Computed values

Calculations on the band of the antisymmetric Si-O stretch of O bonded to two Si (the lower in wavenumber of 2 such; one mode per cell) at the reacting site after the step O-H* + O-SiCl3* → (O)2SiCl2* + HCl (earlier: SiCl4 binds at O-H and loses Cl as HCl) on a-SiO2 surface at a coverage of 4.1 OH/nm² (1.5 nm² surface cell) with PBEsol (remark: one small patch, and a learned potential made the glass; the product may have lower forms) yield an average length of the stretching bonds of 1.657 Å.